DFT results

## gaseous MoOF, name: fluorooxomolybdenum
ωB97X-D3(BJ) results
zero-point energy EZP: 0.118 eV

## non-crystalline In-Zn oxide of metal composition In:Zn = 1:3, Zn atom (bonded to 4 O; 2.48 Å from the defect) at interstitial H (charge -1; as H on metal; nearest metals Zn at 1.7 Å, Zn at 1.8 Å, Zn at 2.5 Å, Zn at 2.6 Å and Zn at 3.0 Å)
LAK on r2SCAN geometries results
remark: such values missed their lab check; a learned potential made the glass; usually not the lowest form at this charge; includes a lasting rearrangement of the glass
⁶⁷Zn quadrupole coupling constant (C_Q): 21.5 MHz

## reaction Ru(cod)(CO)3(g) + 2 CH3CH(CH3)OH(g) → Ru(s) + 2 CH3C(CH2)OH(g) + 4 C2H4(g) + 3 CO(g), cod: 1,5-cyclooctadiene
r2SCAN+rVV10//rev-vdW-DF2 results
remark: this method missed its lab check, putting depositions too far uphill
ΔE_rxn (electronic): 6.72 eV
Gibbs free energy change at 200 °C for gaseous reactants and products each at 1 bar: 1.45 eV
Gibbs free energy change at 300 °C for gaseous reactants and products each at 1 bar: 0.46 eV
Gibbs free energy change at 400 °C for gaseous reactants and products each at 1 bar: -0.51 eV

## bare Cu(111), reaction HfCp(NMe2)3 → C11H22HfN3* + H* (by C-H scission; HfCp(NMe2)3 = (cyclopentadienyl)tris(dimethylamido)hafnium) at a full inhibitor layer of acetic acid (bound by AcOH → C2H3O2* + ½ H2; 6.7 per nm²), 1.48 nm² cell, gas at 10 Pa
transition-state theory on optB88-vdW//r2SCAN+rVV10 results
remark: not checked against measurements; a product has no bond to the surface, and might desorb; the inhibitors move aside, over an unknown barrier; with estimated vibrations
common logarithm of the rate coefficient for the reverse process (per second) at 250 °C: 3.5

## monoclinic HfO2 (space group P21/c), nearest-neighbor C_O–V_O pair, charge -1, spin 1/2, on the O site with 4 Hf at a mean 2.20 Å and the O site with 3 Hf at a mean 2.08 Å, about C1 symmetry, nucleus: Hf with 5 O at 2.06 to 2.30 Å and 1 C at 2.09 Å, 3.43 Å from the atom with the most spin
DD-PBE0 on HSE06 geometries results
N↑ − N↓ in the atom's Voronoi cell: 0.150 electrons

## gas-phase reaction Si(CH3)3(N(CH3)2) + SiH3OH → Si(CH3)3(OSiH3) + HN(CH3)2, second reactant: a molecular model of a lone silanol, in its smallest model; surface modeled: silica
PW6B95-D3(BJ)//ωB97X-D3(BJ) results
remark: not checked against measurements
ΔHr(T = 298 K): -70.6 kJ mol⁻¹

## a-Ta2O5, reaction Ta-O + H2 → Ta-H + H-O of one molecule with one Ta-O bond, one site selected for a low-lying transition state and product, d(Ta–O) = 1.98 Å, ∠Ta–O–Ta = 105°, attacked Ta with 5 O neighbors, leaving O with 2 Ta
r2SCAN+rVV10 results
remark: barely checked against measurements; a learned potential made the glass; other bonds change too; probably about 0.2 eV too low, to judge by coupled cluster on molecules; the search is unsure in glasses with a metal; reducing the cations instead may be far more favourable; the attacked bond doesn't fully break
ETS (vs. free gas + empty glass): 0.65 eV
activation energy relative to the molecule's lowest-energy state next to the bond: 0.73 eV

## (3NH2 + NH3)/AlN(0001) with one adsorbate on each top-layer Al, surface Al atom (bonded to 3 N, and to F of the adsorbate; 1.9 Å below the adsorbate-free surface's top heavy atom) beside reacted HF (split into F (on Al) and H (on N)), at a coverage of 1.00/nm²
PBEsol ΔSCF on r2SCAN+rVV10 geometries results
remark: its lab check passed, but had no case like this; the slab has an unscreened polarization field; the slab's own field lowers the top's lines by roughly 0.55 eV against the substrate's; other products may be lower
Al 2p3/2 relative binding energy (substrate line set to zero): 0.02 eV

## MoOCp adsorbed on Mo(111)
rev-vdW-DF2 results
shortest Mo(adsorbate)–Mo(surface) bond length: 2.59 Å
smallest bond length between C of the adsorbate and Mo of the surface: 2.23 Å
smallest bond length between H of the adsorbate and Mo of the surface: 2.15 Å
smallest bond length between O of the adsorbate and Mo of the surface: 1.90 Å
longest Mo-C bond length in the adsorbate: 2.61 Å
longest C-C bond length in the adsorbate: 1.51 Å

## Cu2O(100) slab with 5.6 bridge-bonded OH per nm² (native Cu oxide model), H2O adsorbed on a full inhibitor layer of bis(dimethylamino)dimethylsilane (bound by SiMe2(NMe2)2 + H* → SiC4H12N* + C2H7N; 1.4 per nm²), 1.43 nm² supercell
r2SCAN+rVV10 results
remark: this method missed its lab check on layers' densities and losses
energy of molecular adsorption, with negative values meaning bound: -0.69 eV

## free-standing (110) film of 14 cation layers cut from zinc blende (F-43m) ZnO, pristine surface, indexed using lattice parameters 4.5, 4.5 and 4.5 Å
r2SCAN+rVV10 results
remark: not checked against measurements
avg. cation Bader charge, cation layer no. 1 from surface, avg. of both faces: 1.22 e
avg. cation Bader charge, cation layer no. 2 from surface, avg. of both faces: 1.25 e
avg. cation Bader charge, cation layer no. 3 from surface, avg. of both faces: 1.25 e
avg. cation Bader charge, cation layer no. 4 from surface, avg. of both faces: 1.26 e
avg. cation Bader charge, cation layer no. 5 from surface, avg. of both faces: 1.26 e
avg. cation Bader charge, cation layer no. 6 from surface, avg. of both faces: 1.26 e

## one Bi atom on a free-standing 1H-MoTe2 monolayer with a top-bottom Te vacancy pair at the closest possible separation, adsorption configuration, supercell of 61 atoms excluding the adatom
r2SCAN+rVV10 results
highest occupied molecular orbital (HOMO) energy with respect to the vacuum on the atom's side of the sheet: -4.89 eV
energy of the lowest unoccupied state referenced to the atom-side vacuum level: -4.62 eV

## MoO(NH)Cl3* dissociation to MoONCl3* and H* on the Mo/N termination of β-Mo2N(001)
optB88-vdW//rev-vdW-DF2 results
remark: this method puts whole depositions too far uphill
ΔrE for separately adsorbed species: 0.64 eV

## gaseous TiCl(NH3)⁺, triplet, cation of: amminechlorotitanium
B2GP-PLYP-D3(BJ)//ωB97X-D3(BJ) results
remark: the singlet is spin-contaminated, so the true gap is probably about twice this
E(singlet) − E(triplet): 0.43 eV

## V_Mo–H_ad complex, free-standing 2H-MoS2 monolayer
rev-vdW-DF2 results
remark: such values missed their lab check
(+/0) donor level above the valence band: 0.16 eV
(+/0) donor level below the conduction band: 1.57 eV
(+1/0) charge transition level relative to the vacuum level: -6.00 eV
(0/−) acceptor level above the valence band: 1.06 eV
(0/−) acceptor level below the conduction band: 0.67 eV
(0/-1) charge transition level relative to the vacuum level: -5.10 eV

## gas-phase dissociative electron attachment e⁻ + BEtCl2 → BCl2⁻ + C2H5
CCSD(T)//ωB97X-D3(BJ) results
remark: not checked against measurements
thermochemical threshold at 0 K: 2.95 eV

## gas-phase dissociative ionization e⁻ + AlCl(OMe) → Al(OMe)⁺ + Cl + 2 e⁻
ωB97M-V//ωB97X-D3(BJ) results
remark: not checked against measurements
thermochemical threshold at 0 K: 11.65 eV

## rearranged form of amorphous Si3N4 with F and NH, after replacing 3.4 N per nm² by 3 F each, removal of one surface atom as SiF4(g), 1.16 nm² surface cell
HSE06//r2SCAN+rVV10 results
remark: not checked against measurements; a rebuilt layer, which a real surface needn't reach; an upper bound; one patch of a glass that a learned potential made
energy cost of removal at the easiest site found, with any ligands abstracted from the surface: 3.27 eV

## CaF2 (space group Fm-3m), vacancy of Ca next to interstitial H, in its lowest form at each charge
hybrid DFT (HSE06) results
remark: the supercell may bias an open shell's anisotropy; not checked against measurements
lowest principal value of the force dipole tensor at defect charge q = 0 (positive when it dilates the crystal): -2.0 eV
second-largest principal component of the elastic dipole tensor for charge state 0 (positive if the defect expands the lattice): 5.3 eV
largest principal value of the elastic dipole tensor in charge state 0 (positive for lattice expansion): 5.7 eV

## an isolated pair of neutral Br and Pb atoms, lowest electronic state found, relative to the separate atoms
scalar-relativistic PBE0 results
remark: not checked against measurements
energy relative to the separated atoms at R = 0.35 Å: 9816.2 eV
energy relative to the separated atoms at R = 0.4 Å: 6786.1 eV
energy relative to the separated atoms at R = 0.45 Å: 4785.7 eV
energy relative to the separated atoms at R = 0.5 Å: 3410.3 eV
energy relative to the separated atoms at R = 0.6 Å: 1842.8 eV
energy relative to the separated atoms at R = 0.7 Å: 1077.3 eV

## monoclinic Hf0.5Zr0.5O2 of space group P21/c doped with La (6.25% of cation sites) and Y (6.25% of cation sites), compensated by vacancies on 3.12% of O sites, zero external stress, random alloy modelled by one Hf14Zr14La2Y2O62 SQS
r2SCAN+rVV10 results
cell angle beta: 98.1 °
crystal volume per cation-sublattice site: 35.45 Å3

## single Cu adatom on Ni-substituted Co(0001) (Ni in 1/4 of the top layer)
transition-state theory on RPBE results
remark: not checked against measurements; the added element's arrangement is assumed; only a scale, as the barrier is under 3 kT
rate constant k_hop(25 °C) per path, easiest direction: 9.5e+10 s⁻¹
rate constant k_hop(100 °C) per path, easiest direction: 1.7e+11 s⁻¹
rate constant k_hop(250 °C) per path, easiest direction: 3.2e+11 s⁻¹
rate constant k_hop(400 °C) per path, easiest direction: 4.5e+11 s⁻¹

## H2Se on amorphous Al2O3 with 7.2 OH/nm², intact molecule, surface coverage 0.90 nm^-2
r2SCAN+rVV10 results
remark: one small patch, and a learned potential made the glass; the surface is metastable, as it has a lower form
q_ads (Bader, net): 0.00 e
vacuum level shift ΔE_vac due to adsorption: 0.35 eV

## O vacancy with 2 added H atoms near the amorphous Al2O3/amorphous InGaZn4O7 interface, 0.4 Å deep in a-Al2O3, measured from interface 2
hybrid DFT (HSE06) results
remark: one site in one model; not checked against measurements
passivation energy gain relative to 2 free H atoms (positive = bound), for charge +1 both with and without the added atoms: 3.93 eV